First-principles data

HSEsol gives a (100) slab of Cs<sub>2</sub>TeCl<sub>4</sub>Br<sub>2</sub> (I4/mmm) (7.5 Å thick film) (remark: doubtful: it includes the strain energy of another functional's geometry) an E<sub>surf</sub> of 0.1 J/m^2. DD-RSH-CAM predicts that CdSiPAs (I2<sub>1</sub>2<sub>1</sub>2<sub>1</sub>) has a computed width of the largest electronic gap close to E<sub>F</sub> of 1.804 eV and a computed E<sub>LUMO</sub> − E<sub>HOMO</sub> of 1.804 eV. OFR2 gives CaPd<sub>4</sub>Ga<sub>6</sub> (P-6m2) a N(E) within ~0.4 eV of E<sub>F</sub> of 0.347 states/eV per atom. GLLB-SC gives ordered Cd<sub>0.5</sub>Zn<sub>0.5</sub>S (I-42d) a computed band gap E<sub>g</sub> of 2.8 eV. hybrid DFT (HSE06) predicts that yttrium diselenide (P-1) has a Voigt–Reuss–Hill shear modulus of 25.84 GPa, a Young's modulus E in the Hill approximation of 68.10 GPa, a VRH Poisson's ratio of 0.318, a polycrystalline longitudinal sound velocity of 4.328 km/s, a transverse acoustic velocity v<sub>T</sub> in polycrystalline form of 2.237 km/s and a Debye temperature (elastic) of 250.2 K. SCAN predicts that a substitutional Pb impurity at the Cu site (Pb<sub>Cu</sub>) in BaCu<sub>2</sub>GeSe<sub>4</sub> (P3<sub>1</sub>21) (1/6 substitution) (remark: doubtful: it includes the strain energy of another functional's geometry) has a substitution energy of 0.8 eV. DFT (PBEsol) gives Zr<sub>5</sub>Se<sub>4</sub> (I4/m) an elastic constant C<sub>33</sub> of 153.5 GPa, an elastic constant C<sub>44</sub> of 55.64 GPa, a VRH Poisson's ratio of 0.296, a polycrystalline longitudinal sound velocity of 4.538 km/s, a transverse acoustic velocity v<sub>T</sub> in polycrystalline form of 2.443 km/s and a Debye temperature (elastic) of 292.4 K. hybrid DFT (HSE06) predicts that a substitutional O impurity at the B site (O<sub>B</sub>) in ytterbium diboride (P6/mmm) (1/36 substitution) (remark: doubtful: it includes the strain energy of another functional's geometry) has a substitution energy of -3.3 eV. r2SCAN+SOC gives RuPtP (F-43m) an E<sub>form</sub> of -0.5 eV atom⁻¹. AM05 predicts that Au<sub>6</sub>Si (P4/mmm) has a N(E) within ~0.4 eV of E<sub>F</sub> of 0.314 states/eV per atom. r2SCAN+D3(BJ)-ATM+SOC predicts that Cd substituting for Mg in MgHg2Zn2Se5 (I-4m2) (1 in 5) (remark: doubtful: it includes the strain energy of another functional's geometry) has a substitution energy of 1.4 eV. hybrid DFT (HSE06) predicts that Zn<sub>4</sub>Cd<sub>2</sub>SnO<sub>8</sub> (I4/mmm) has an E<sub>form</sub> of -1.3 eV atom⁻¹. DFT-LDA predicts that K2NaNbSe4 (I-42m) has a directionally averaged hole effective mass (harmonic mean) of 0.850 mₑ. hybrid DFT (HSE06) predicts that a slab model of the (010) surface of Ni<sub>5</sub>Si (thickness t ≈ 11 Å) (remark: doubtful) has a work function φ of 4.1 eV. DFT (PBEsol) predicts that a (110) slab of Sc<sub>2</sub>FeAg (P4/mmm) (4.4 Å thick film) (remark: doubtful) has a N(E) within ~0.2 eV of E<sub>F</sub> of 1.562 states/eV per atom. DFT (PBEsol) gives Ge<sub>2</sub>Si<sub>9</sub>C (Cm) a computed width of the largest electronic gap close to E<sub>F</sub> of 0.252 eV and a computed E<sub>LUMO</sub> − E<sub>HOMO</sub> of 0.252 eV. DFT (PBEsol) predicts that Ti<sub>4</sub>RhCo (P4/mmm) has a cell volume per atom of 14 A^3/atom. DFT (PBEsol) predicts that a neutral Al interstitial in InAl5Sb6 (P3m1) (48-atom cell, from the pure elements) has an energy of formation of 2.0 eV. SevenNet-l3i5 (machine-learned potential) predicts that a substitutional Cd impurity at the Ag site (Cd<sub>Ag</sub>) in Sc<sub>2</sub>AgAl<sub>2</sub> (P4/mbm) (1/6 substitution) (remark: doubtful: it relaxed to a cell whose proportions differ from the given one's by over 8%) has a substitution energy of -0.1 eV. DFT (r2SCAN) gives a substitutional Si impurity at the Ga site (Si<sub>Ga</sub>) (6-fold site) in SrNiGa<sub>3</sub> (I4mm) (6.67% Si doping) a cell parameter a of 4.287 angstrom, a unit-cell edge length c of 10.32 angstrom, an average of the 2 shortest interatomic distances from the doping site of 2.301 angstrom and a per-atom volume change ΔV/V<sub>0</sub> of -0.693 %. HSE12s gives a (100) slab of cesium calcium tribromide (Cmcm) (6.4 Å thick film) an electron affinity χ of 1.5 eV. DFT-LDA gives a (010) slab of MnBiS<sub>2</sub>Cl (Pnma) (7.7 Å thick film) (remark: not the ground state) an ionisation energy of 5.1 eV. MACE-MPA-0 (machine-learned potential) predicts that a (110) slab of Sc<sub>4</sub>ZrRu<sub>5</sub> (P4/mmm) (4.5 Å thick film) has an E<sub>surf</sub> of 1.7 J/m^2. r2SCAN+rVV10 predicts that a (001) slab of gamma-manganese(IV) oxide (C2/m) (19.6 Å thick film) (remark: not the ground state) has a highest spin magnetic moment among all atomic sites of 2.681 μB. GW (G₀W₀@PBEsol) gives a substitutional Pt impurity at the Si site (Pt<sub>Si</sub>) in disilicon dinitride oxide (Cmc2<sub>1</sub>) (1/16 substitution) (remark: doubtful) a computed width of the largest electronic gap close to E<sub>F</sub> of 2.286 eV. DFT (r2SCAN) predicts that a (110) slab of CrMoAs<sub>2</sub> (Pmc2<sub>1</sub>) (11.6 Å thick film) (remark: doubtful) has a N(E) within ~0.2 eV of E<sub>F</sub> of 0.553 states/eV per atom, a degree of spin polarisation around E<sub>F</sub> of 35.04 % and a highest spin magnetic moment among all atomic sites of 2.690 μB. hybrid DFT (HSE06) gives the (010) surface of Pb3S2Te (C2/c) (19.5 Å film) a computed band gap E<sub>g</sub> of 0.8 eV. MS2 gives neutral antisite W on the Mo sublattice (W<sub>Mo</sub>) in NbWMo<sub>2</sub>Si<sub>8</sub> (I4/mmm) (simulation box of 24 atoms) a N(E) within ~0.4 eV of E<sub>F</sub> of 0.225 states/eV per atom. PET-OMat-S+D3(BJ) (machine-learned potential) predicts that a substitutional I impurity at the Te site (I<sub>Te</sub>) (site 1 of 3) in ordered MoSe<sub>1.25</sub>Te<sub>0.75</sub> (P1) (1/6 substitution) has a substitution energy of 0.4 eV. DFT (r2SCAN) gives a (001) slab of MgNi<sub>4</sub>As<sub>2</sub> (P4<sub>2</sub>/mnm) (9.1 Å thick film) a N(E) within ~0.2 eV of E<sub>F</sub> of 0.744 states/eV per atom. rev-vdW-DF2 gives a neutral Ir vacancy (V<sub>Ir</sub>) in IrNiSe<sub>4</sub> (C2/m) (pure-element reservoirs, 36-atom supercell) (remark: doubtful: it includes the strain energy of another functional's geometry) an energy of formation of 1.3 eV. GW (G₀W₀@HSE06) gives a neutral He interstitial in Ba3SiO5 (P-43m) (36-atom cell) (remark: doubtful: the cells may differ in a second way, such as a distortion that only some of them made, so their differences needn't come from the stated change) a computed width of the largest electronic gap close to E<sub>F</sub> of 5.082 eV and a computed E<sub>LUMO</sub> − E<sub>HOMO</sub> of 5.082 eV.